Calculated properties

With DFT (r2SCAN), we obtain for Al$_7$Pd$_5$Y [Imm2, No. 44] a field gradient Vzz (Y) of -2.78 ×10²¹ V/m² and a field gradient's asymmetry (Y) of 0.63. Calculations on Co$_3$NiMgO$_8$ [R$\bar{3}$m, No. 166] with r2SCAN+U yield a field gradient Vzz (Mg) of -1.20 ×10²¹ V/m², a field gradient's asymmetry (Mg) of 0.00, a quadrupole coupling size (Mg) of 5.79 MHz, a highest NQR line (Mg) of 1.74 MHz, a field gradient Vzz (Ni) of 0.61 ×10²¹ V/m² and a field gradient's asymmetry (Ni) of 0.00. With r2SCAN+rVV10, we obtain for Al$_3$YCl$_{12}$ [P3$_1$12, No. 151] a field gradient Vzz (Y) of 3.89 ×10²¹ V/m² and a field gradient's asymmetry (Y) of 0.53. Calculations on Ru$_2$YSb$_2$ [I4/mmm, No. 139] with DFT (r2SCAN) yield a field gradient Vzz (Y) of -3.42 ×10²¹ V/m², a field gradient's asymmetry (Y) of 0.00, a field gradient Vzz (Ru) of -1.18 ×10²¹ V/m², a field gradient's asymmetry (Ru) of 0.00, a quadrupole coupling size (Ru) of 13.1 MHz and a highest NQR line (Ru) of 3.92 MHz. Calculations on CaY4Cu5 [P4/mmm] with DFT (r2SCAN) yield a field gradient Vzz (Ca) of -1.16 ×10²¹ V/m², a field gradient's asymmetry (Ca) of 0.00, a quadrupole coupling size (Ca) of 1.15 MHz and a highest NQR line (Ca) of 0.246 MHz. Calculations on Cr2ZrSe4 [C2/m] with DFT (r2SCAN) yield a field gradient Vzz (Cr) of -0.46 ×10²¹ V/m², a field gradient's asymmetry (Cr) of 0.54, a quadrupole coupling size (Cr) of 1.65 MHz, a highest NQR line (Cr) of 0.867 MHz, a field gradient Vzz (Zr) of -2.47 ×10²¹ V/m² and a field gradient's asymmetry (Zr) of 0.63. Calculations on Ir$_2$Mg$_2$La [I4/mmm, No. 139] with DFT (r2SCAN) yield a field gradient Vzz (La) of 10.5 ×10²¹ V/m², a field gradient's asymmetry (La) of 0.00, a quadrupole coupling size (La) of 52.1 MHz, a highest NQR line (La) of 11.2 MHz, a field gradient Vzz (Mg) of 0.24 ×10²¹ V/m² and a field gradient's asymmetry (Mg) of 0.00. With DFT (r2SCAN), we obtain for Pt$_2$CaBa [P$\bar{6}$m2, No. 187] a field gradient Vzz (Ba) of 10.0 ×10²¹ V/m², a field gradient's asymmetry (Ba) of 0.00, a quadrupole coupling size (Ba) of 57.2 MHz, a highest NQR line (Ba) of 28.6 MHz, a field gradient Vzz (Ca) of 2.70 ×10²¹ V/m² and a field gradient's asymmetry (Ca) of 0.00. Calculations on FeZnBiLaO$_6$ [Pc, No. 7] with r2SCAN+U yield a field gradient Vzz (Fe) of -3.19 ×10²¹ V/m² and a field gradient's asymmetry (Fe) of 0.58. Calculations on orthorhombic barium fluoride [Pnma, No. 62] with DFT (r2SCAN) yield a field gradient Vzz (Ba) of -7.57 ×10²¹ V/m², a field gradient's asymmetry (Ba) of 0.78, a quadrupole coupling size (Ba) of 43.2 MHz and a highest NQR line (Ba) of 23.7 MHz. Calculations on TlBiSiS4 [P21/c] with r2SCAN+rVV10 yield a field gradient Vzz (Si) of 1.38 ×10²¹ V/m² and a field gradient's asymmetry (Si) of 0.62. With DFT (r2SCAN), we obtain for Zn$_6$AgPt$_5$ [Cmmm, No. 65] a field gradient Vzz (Ag) of 9.58 ×10²¹ V/m² and a field gradient's asymmetry (Ag) of 0.12. With DFT (r2SCAN), we obtain for Cr$_5$ZnS$_8$ [I$\bar{4}$m2, No. 119] a field gradient Vzz (Zn) of 1.75 ×10²¹ V/m², a field gradient's asymmetry (Zn) of 0.00, a quadrupole coupling size (Zn) of 5.16 MHz and a highest NQR line (Zn) of 1.55 MHz. With DFT (r2SCAN), we obtain for Mo$_4$V$_5$Nb [P4/mmm, No. 123] a field gradient Vzz (Nb) of -3.06 ×10²¹ V/m², a field gradient's asymmetry (Nb) of 0.00, a quadrupole coupling size (Nb) of 23.7 MHz and a highest NQR line (Nb) of 3.95 MHz. Calculations on Bi$_2$MgBaRb$_2$ [Pmc2$_1$, No. 26] with r2SCAN+rVV10 yield a field gradient Vzz (Ba) of 5.39 ×10²¹ V/m², a field gradient's asymmetry (Ba) of 0.01, a quadrupole coupling size (Ba) of 30.8 MHz, a highest NQR line (Ba) of 15.4 MHz, a field gradient Vzz (Mg) of -0.69 ×10²¹ V/m² and a field gradient's asymmetry (Mg) of 0.57. With r2SCAN+U, we obtain for PtNi$_2$Ag$_2$O$_6$ [C2/m, No. 12] a field gradient Vzz (Ag) of 9.77 ×10²¹ V/m², a field gradient's asymmetry (Ag) of 0.24, a field gradient Vzz (Ni) of -0.29 ×10²¹ V/m², a field gradient's asymmetry (Ni) of 0.67, a quadrupole coupling size (Ni) of 1.12 MHz and a highest NQR line (Ni) of 0.601 MHz. Calculations on Cu$_3$Ni$_2$La$_2$ [C2/m, No. 12] with DFT (r2SCAN) yield a field gradient Vzz (La) of -6.19 ×10²¹ V/m², a field gradient's asymmetry (La) of 0.34, a quadrupole coupling size (La) of 30.8 MHz, a highest NQR line (La) of 6.53 MHz, a field gradient Vzz (Ni) of 4.92 ×10²¹ V/m² and a field gradient's asymmetry (Ni) of 0.29. With r2SCAN+rVV10, we obtain for Ca2GaGeP [P21/m] a field gradient Vzz (Ga) of 14.2 ×10²¹ V/m², a field gradient's asymmetry (Ga) of 0.18, a quadrupole coupling size (Ga) of 58.6 MHz, a highest NQR line (Ga) of 29.5 MHz, a field gradient Vzz (Ge) of -2.85 ×10²¹ V/m² and a field gradient's asymmetry (Ge) of 0.12. With DFT (r2SCAN), we obtain for InRh$_2$Ge [Pmmn, No. 59] a field gradient Vzz (Ge) of 5.48 ×10²¹ V/m², a field gradient's asymmetry (Ge) of 0.68, a quadrupole coupling size (Ge) of 26.0 MHz and a highest NQR line (Ge) of 4.16 MHz. Calculations on Cu4Au3Zn [Immm] with DFT (r2SCAN) yield a field gradient Vzz (Zn) of -1.19 ×10²¹ V/m², a field gradient's asymmetry (Zn) of 0.80, a quadrupole coupling size (Zn) of 3.50 MHz and a highest NQR line (Zn) of 0.957 MHz. Calculations on PuSrN$_2$ [R$\bar{3}$m, No. 166] with DFT (r2SCAN) yield a field gradient Vzz (Sr) of -7.03 ×10²¹ V/m², a field gradient's asymmetry (Sr) of 0.00, a quadrupole coupling size (Sr) of 51.8 MHz, a highest NQR line (Sr) of 8.64 MHz, a field gradient Vzz (N) of 1.22 ×10²¹ V/m² and a field gradient's asymmetry (N) of 0.00. With DFT (r2SCAN), we obtain for ScNi4P3 [P4/mmm] a field gradient Vzz (Sc) of -0.72 ×10²¹ V/m², a field gradient's asymmetry (Sc) of 0.00, a quadrupole coupling size (Sc) of 3.84 MHz, a highest NQR line (Sc) of 0.824 MHz, a field gradient Vzz (Ni) of -1.74 ×10²¹ V/m² and a field gradient's asymmetry (Ni) of 0.67. With r2SCAN+rVV10, we obtain for C22H24O6S2 [P-1] a field gradient Vzz (S) of -25.9 ×10²¹ V/m², a field gradient's asymmetry (S) of 0.65, a quadrupole coupling size (S) of 43.4 MHz and a highest NQR line (S) of 23.2 MHz. Calculations on Li4Ga3Si3O12Br [P-43n] with DFT (r2SCAN) yield a field gradient Vzz (Li) of 0.057 ×10²¹ V/m², a field gradient's asymmetry (Li) of 0.00, a quadrupole coupling size (Li) of 0.055 MHz, a highest NQR line (Li) of 0.028 MHz, a field gradient Vzz (Ga) of -0.90 ×10²¹ V/m² and a field gradient's asymmetry (Ga) of 0.00.